{"compound": "a-TiO2 slab with 4.1 surface OH per nm²", "system": "reaction O-H* + Ru(tmm)(CO)3 → O-Ru(CO)3(tmm·H)* (Ru(tmm)(CO)3 = tricarbonyl(trimethylenemethane)ruthenium), in-plane cell area 1.46 nm²", "method": "r²SCAN+rVV10", "remark": "not checked against measurements; one patch of a glass that a learned potential made", "reaction energy (from the separated reactants to the adsorbed products) [eV]": -1.17}
{"compound": "gaseous B(vinyl)3", "system": "name: trivinylborane", "method": "B2GP-PLYP-D3(BJ)//ωB97X-D3(BJ)", "remark": "not checked against measurements", "vertical ionization energy [eV]": 9.71, "adiabatic ionization energy [eV]": 9.00, "vertical electron affinity [eV]": 0.36, "adiabatic electron affinity [eV]": 0.56, "anion vertical detachment energy [eV]": 0.56}
{"compound": "β-Si3N4", "space_group": "P63/m", "system": "Ti on Si's site next to a vacancy of N, charge 0, spin 1/2, on the N site with 3 Si at a mean 1.73 Å, about Cs symmetry, nucleus: N with 2 Si at 1.71 Å and 1 Ti at 2.00 Å, 2.0 Å from the atom with the most spin", "method": "PBEsol on HSE06 geometries", "isotropic ¹⁴N hyperfine coupling a [MHz]": -1.28, "axial ¹⁴N hyperfine coupling b (A∥ = a + 2b) [MHz]": 2.78, "quadrupole coupling eQVzz/h of ¹⁴N [MHz]": -1.51, "net spin on the atom (in its Voronoi cell) [electrons]": 0.060}
{"compound": "amorphous InGaZnO4 of low density (4.75 g/cm³)", "system": "O atom (bonded to 2 In and 1 Zn; 3.37 Å from the defect) at interstitial H (charge -1; as H on metal; nearest metals Zn at 1.7 Å, In at 1.9 Å, In at 3.4 Å, Zn at 3.5 Å and Ga at 3.5 Å)", "method": "DFT (r2SCAN)", "remark": "not checked against measurements; a learned potential made the glass; usually not the lowest form at this charge; includes a lasting rearrangement of the glass; without the cell's charged background, about 0.2 eV higher per unit of positive charge; with the core hole its sign may differ", "initial-state O 1s binding-energy shift (relative to its element's mean in the defect-free film) [eV]": -0.64, "initial-state O 1s binding-energy shift (relative to the same atom without the defect) [eV]": 0.13}
{"compound": "neutral Li atom interacting with a neutral Ag atom in vacuum", "system": "lowest state identified, spin-unrestricted SCF", "method": "scalar-relativistic r²SCAN", "expectation value of S² (0.35 Å apart)": 0.00, "expectation value of S² (0.4 Å apart)": 0.00, "expectation value of S² (0.45 Å apart)": 0.00, "expectation value of S² (0.5 Å apart)": 0.00, "expectation value of S² (0.6 Å apart)": 0.00, "expectation value of S² (0.7 Å apart)": 0.00}
{"compound": "SiO2 in the amorphous state", "system": "one CH4 molecule, saddle point at a single cell's diffusion bottleneck, in an Si7O7 ring, centered 2.02 Å from the closest atom of the guest-free glass, closest contact d(H–O) = 1.96 Å", "method": "r²SCAN+rVV10", "remark": "a learned potential made the glass", "harmonic wavenumber of the guest with the glass held still (highest mode) [cm-1]": 3370, "harmonic wavenumber of the guest with the glass held still (2nd highest mode) [cm-1]": 3250, "harmonic wavenumber of the guest with the glass held still (3rd highest mode) [cm-1]": 3200, "harmonic wavenumber of the guest with the glass held still (4th highest mode) [cm-1]": 3090, "harmonic wavenumber of the guest with the glass held still (5th highest mode) [cm-1]": 1580, "harmonic wavenumber of the guest with the glass held still (6th highest mode) [cm-1]": 1560}
{"compound": "InAs (space group F-43m) doped with 6.6×10²⁰ cm⁻³ Si occupying 3.7% of the As sublattice", "system": "ordered neutral dopants, r2SCAN+rVV10 lattice parameters of the pristine host, spin-orbit coupling neglected", "method": "HSE06 on r²SCAN geometries", "remark": "this method missed its lab check", "theoretical change in the band gap on doping (between the host-like band edges) [eV]": -0.039}
{"compound": "a 2-atom Ag cluster on TiN(111), with a full layer of O in the places of the next N", "system": "lowest form found, unreacted with the surface", "method": "DFT-PBEsol", "remark": "the same calculation in r2SCAN+rVV10 missed its lab check; an idealized termination", "binding energy per atom against isolated adatoms (positive if bound) [eV]": 0.14, "energy to detach one atom as an isolated adatom [eV]": 0.28, "energy per atom relative to the bulk metal [eV]": 1.84, "binding energy per atom against free atoms (positive if bound) [eV]": 1.24}
{"compound": "Cl_i defect in amorphous In-Ga-Zn oxide, cation ratio In:Ga:Zn = 1:1:4", "system": "three-coordinate chloride site when q = -1, r(Zn–Cl) = 2.49, 2.59 and 2.60 Å, EC − EF = 0, ½Cl2 reference state", "method": "HSE06 (relaxed in HSE06)", "remark": "a learned potential made the glass; not checked against measurements; one site in one model", "formation energy (charge -1) [eV]": -0.87}
{"compound": "gas-phase ion-pair formation e⁻ + TaEtCl2 → TaCl2⁻ + C2H5⁺ + e⁻", "method": "B2GP-PLYP-D3(BJ)//ωB97X-D3(BJ)", "remark": "not checked against measurements; a ground state's spin is unsure", "thermochemical threshold energy at 0 K [eV]": 9.41}
{"compound": "gas-phase reaction NbF4Cl → NbF4 + Cl", "method": "a collision-limit estimate on r²SCAN-D4//PBE0-D3(BJ)", "remark": "not checked against measurements", "log10 of an upper bound on the high-pressure rate constant in s⁻¹ (200 °C)": -24.6, "log10 of an upper bound on the high-pressure rate constant in s⁻¹ (300 °C)": -17.3, "log10 of an upper bound on the high-pressure rate constant in s⁻¹ (400 °C)": -12.2}
{"compound": "the gas-phase dissociation GeF3I → GeF3 + I", "method": "CCSD(T)//ωB97X-D3(BJ)", "remark": "not checked against measurements", "bond dissociation energy at 0 K [eV]": 2.78}